Sc2InPuO8 (#65) | r2SCAN+U | magnitude of m_s(Pu) with SOC: 1.14 μ_B
Ac2CoSi3 (#69) | DFT-r2SCAN | magnitude of m_s(Co) with SOC: 1.26 μ_B